First-principles data

Within rev-vdW-DF2, an ordered monolayer of the amine C18H39N (R-NH2 → RNH2*, R = octadecyl) on clean Cu<sub>2</sub>O(111) surface (areal density 4.84 nm⁻², 3-molecule supercell) (remark: this kind of calculation missed its lab check; a non-stoichiometric surface may be more stable; not every molecule is bonded to the surface; includes a rearrangement of the surface) is found to have a z<sub>max</sub>(molecules) − z<sub>max</sub>(uncoated surface), excluding H atoms of 21.0 angstrom.

gaseous S2F10 (name: disulfur decafluoride) was studied in PBE0-D3(BJ)//ωB97X-D3(BJ) (remark: not checked against measurements), where its vertical electron affinity equals 1.35 eV and its vertical detachment energy of the anion equals 4.75 eV.

Within PBEsol ΔSCF on r2SCAN+rVV10 geometries, an O atom (in N2O; bonded to N, and to Si of the surface) of reacted N2O (turned into CH3N2O (with CH3 from the slab, on Si)) on SiO<sub>2</sub>(101) (α-cristobalite, 4.9 Si–CH<sub>3</sub> nm⁻²) (areal coverage of 0.61 per square nanometer) (remark: its lab check passed, but had no case like this; other products may be lower) is found to have an O 1s binding energy (referenced to the vacuum level of the adsorbate-free surface, calibrated to one measured line) of 537.01 eV and an O 1s CLS relative to the substrate component of 0.22 eV.

the reaction Ru(tmm)(CO)2* → Ru(tmm)(CO)* + CO* on Ru(10-15) (tmm: trimethylenemethane) was studied in r2SCAN+rVV10//rev-vdW-DF2 (remark: the same calculation in rev-vdW-DF2 missed its lab check), where its activation barrier relative to the adsorbed reactant equals 0.24 eV.

the reaction Ti(C6H6)* → Ti(cyclo[CCHCHCHCHCH])* + H* on Al-terminated γ-TiAl(110) was studied in rev-vdW-DF2 (remark: this method missed its lab check), where its activation barrier relative to the adsorbed reactant equals 1.83 eV.

Within LAK on r2SCAN geometries, an O atom (bonded to 1 In, 1 Ga and 1 Zn; 3.48 Å from the defect) at interstitial H (charge +1; as a hydroxyl; nearest metals Zn at 2.5 Å, Zn at 2.6 Å, Ga at 2.7 Å, In at 2.7 Å and In at 2.9 Å) in amorphous phase of In-Ga-Zn-O with 2:2:1 cation stoichiometry (remark: such values missed their lab check; a learned potential made the glass) is found to have a ¹⁷O NMR quadrupolar coupling parameter C_Q of 5.34 MHz.

Within PBEsol, Ge-substituted ZrO<sub>2</sub> with the tetragonal P42/nmc structure and an Ge cation fraction of 9.38% (zero stress, one Zr<sub>29</sub>Ge<sub>3</sub>O<sub>64</sub> special quasirandom structure (SQS)) (remark: the same calculation in r2SCAN+rVV10 missed its lab check; the polar phase is strongly distorted) is found to have a relative energy (polar Pca2_1 phase = 0) of -31.2 meV per formula unit.

an isolated pair of neutral Mg and Pt atoms (lowest electronic state found, the interaction energy over the bare nuclei's repulsion) was studied in scalar-relativistic r2SCAN (remark: not checked against measurements; lacks spin-orbit coupling, which matters here), where its φ(r = 1.5 Å) equals 0.00110, its φ(r = 1.6 Å) equals 0.000631, its φ(r = 1.8 Å) equals 4.66e-05, its φ(r = 2 Å) equals -0.000244 and its φ(r = 2.2 Å) equals -0.000367.

the gas-phase reaction TaI5 + SiH4 → TaHI4 + SiH3I was studied in PBE0-D3(BJ), where its transition-state imaginary wavenumber (magnitude) equals 241 cm-1, its breaking Si-H bond length in the transition state equals 1.719 angstrom, its breaking Ta-I bond length in the transition state equals 2.939 angstrom, its TS Ta-H bond distance (bond being made) equals 1.824 angstrom and its TS I-Si bond distance (bond being made) equals 2.740 angstrom.

the reaction [Sn(H<sub>2</sub>O)<sub>5</sub>]²⁺ + SO<sub>4</sub>²⁻ ⇌ [Sn(SO<sub>4</sub>)(H<sub>2</sub>O)<sub>3</sub>] + 2 H<sub>2</sub>O in aqueous solution (ligand, in any protonation state: sulfate) was studied in r2SCAN-D4/SMD//B3LYP-D4 with no outer waters (remark: the same calculation in ωB97M-V/SMD missed its lab check; the method's mean absolute error on like measurements is 8.8 log units), where its log10 of the stability constant at 25 °C equals 15.6.

A Ga atom (bonded to 4 O; 3.10 Å from the defect) at interstitial H (charge -1; as a hydroxyl; nearest metals Zn at 2.4 Å, In at 2.5 Å, Zn at 2.5 Å, Zn at 2.9 Å and Ga at 3.1 Å) in low-density amorphous InGaZnO<sub>4</sub> (4.75 g/cm³) was studied in LAK on r2SCAN geometries (remark: such values missed their lab check; a learned potential made the glass; metals trap two of the electrons, and in HSE06 such forms are almost never as stable as charge +1), where its ⁷¹Ga C_Q equals -22.5 MHz.

ZnEt2 adsorbed on amorphous HfO2 with 6.7 F per nm² (adsorbed as the whole molecule, 0.84 per square nanometre) was studied in ωB97M-V//r2SCAN+rVV10 (remark: not checked against measurements; one small patch, and a learned potential made the glass; the surface is metastable, as it has a lower form; a bond of the surface opens), where its adsorption energy (negative if bound) equals -1.15 eV.

Within r2SCAN+rVV10, monoclinic (P21/c) ZrO2 with Ba on 3.12% of the cation sites and compensating vacancies on 1.56% of the O sites (clamped to the polar phase's (111) plane at +2% biaxial strain, in its own lowest orientation, one quasi-random Zr31BaO63 cell) is found to have a mass per unit volume of 6.019 g/cm^3 and an ω<sub>eff</sub> of the polar phonons of 333 cm-1.

Within harmonic transition-state theory on RPBE//rev-vdW-DF2, the reaction (CH3)3CNH2* → CH3C(CH2)(CH3)NH2* + H* on Ir(111) precovered with 11.6 F per nm² (1.03 nm² cell) (remark: may be too fast, as any rise to the separated fragments isn't counted) is found to have a lg(k<sub>fwd</sub>/s⁻¹) at 200 °C of 7.2, a lg(k<sub>fwd</sub>/s⁻¹) at 300 °C of 8.1 and a lg(k<sub>fwd</sub>/s⁻¹) at 400 °C of 8.8.

Within HSE06-D3(BJ)//r2SCAN+rVV10, acetylacetone (enol) adsorbed on Si(100)-2×1:H, with a single H on every dimer atom (supercell area of 1.18 nm²) (remark: not checked against measurements) is found to have a molecular E<sub>ads</sub>, negative for exothermic adsorption of -0.43 eV.

substitutional Ir at the Mo site 5.0 Å below the Si-terminated (112) surface of tetragonal MoSi<sub>2</sub> was studied in r2SCAN+rVV10 on rescaled rev-vdW-DF2 geometries (remark: the same calculation in rev-vdW-DF2 missed its lab check on pure metals), where its formation energy of substitutional Ir on the Mo site (referenced to the elemental solids) equals 0.53 eV.

oxygen atom in an interstitial hole at the Σ5 (210)[001] symmetric tilt coincidence-site-lattice boundary in CsCl-structure NiAl (1 solute atom per 0.73 nm²) was studied in RPBE (remark: not checked against measurements), where its Rice-Wang change in cleavage work per impurity atom (negative when embrittling), impurity left in place on cleavage equals -0.97 eV.

Within r2SCAN+rVV10, bis(ethylcyclopentadienyl)ruthenium adsorbed on a full inhibitor layer of (dimethylamino)trimethylsilane (bound by SiMe3(NMe2) → SiC5H14N* + ½ H2; 2.0 per nm²) on clean Mo(110) (supercell area of 1.54 nm²) (remark: not checked against measurements; the adsorbed precursor has a lower state, perhaps behind a barrier) is found to have a molecular E<sub>ads</sub>, negative for exothermic adsorption of -0.78 eV.

The reaction Mo(PhEt)2 → C16H19Mo* + H* (by C-H scission; Mo(PhEt)2 = bis(ethylbenzene)molybdenum) at a full inhibitor layer of aniline (bound by aniline → C6H6N* + ½ H2; 2.0 per nm²) on clean W(110) (supercell area of 1.48 nm²) was studied in rev-vdW-DF2//r2SCAN+rVV10 (remark: not checked against measurements; a structure isn't fully relaxed), where its TS energy relative to separated reactants equals -0.57 eV, its transition-state destabilization by the inhibitor (positive if raised), inhibited minus uninhibited surface at their respective best sites equals 2.68 eV and its reaction energy from the separated reactants to the adsorbed products equals -1.20 eV.

Within r2SCAN, one H substituting for O in amorphous Ga<sub>2</sub>O<sub>3</sub> (charge state -1, H bonded to two Ga atoms (1.54 and 2.13 Å), closest O 2.32 Å away from H) (remark: a learned potential made the glass; this method's wavenumbers just missed their lab check) is found to have a top harmonic frequency among the H vibrations of 2050 cm-1 and a QTAIM charge of H of -0.41 e.

Within B3LYP-D4/C-PCM, the first transition state in the aqueous cleavage of the Si-O bond of Si(OH)3-OHf(OH)3 (a cluster model of a silicate of Hf) by water (helped by H3PO4) (3 further explicit waters, etchant at 1 mol/L, associative path; at this point: Si-O forms and H transfer) is found to have a distance between the central Si and the leaving O of 1.661 angstrom, a magnitude of the imaginary vibrational frequency of 496 cm-1, a forming Si–O bond distance of 1.860 angstrom and a forming bond–leaving group bond angle of 89 deg.

Within HSE06 + Boltzmann transport with a constant mean free path, hexagonal WC (P-6m2) (r2SCAN structure) (remark: the same calculation in r2SCAN missed its lab check) is found to have a low-field ordinary Hall constant at 295 K for a field applied along the a direction (positive if hole-like) of 12.4 ×10⁻¹⁰ m³/C, an initial slope dρ_H/dB of the ordinary Hall resistivity at 295 K for B ∥ c (negative if electron-like) of 16.1 ×10⁻¹⁰ m³/C and an orientationally averaged weak-field ordinary Hall coefficient at 295 K of 13.6 ×10⁻¹⁰ m³/C.

Within r2SCAN with semicore states, a Zn atom (bonded to 4 O at 1.94 to 2.03 Å) in amorphous gallium zinc oxide with an atomic Ga:Zn ratio of 1:1 (pristine, quenched model 1) (remark: such values missed their lab check; a learned potential made the glass; the sign means little, as η is near 1) is found to have a QCC C_Q for Zn-67 of -17.7 MHz.

Within LAK on r2SCAN geometries, an O atom (bonded to 2 In and 2 Zn; 2.75 Å from the defect) at an O vacancy holding one H (charge -1; as H on metal; the missing O was bonded to 4 In; nearest metals In at 1.9 Å, In at 2.2 Å, In at 2.3 Å, In at 2.7 Å and Zn at 2.9 Å) in amorphous In-Zn oxide (In:Zn = 1:2) (remark: such values missed their lab check; a learned potential made the glass; it may ionize in a larger cell; metals trap two of the electrons, and in HSE06 such forms are almost never as stable as charge +1) is found to have a ¹⁷O NMR quadrupolar coupling parameter C_Q of 0.89 MHz.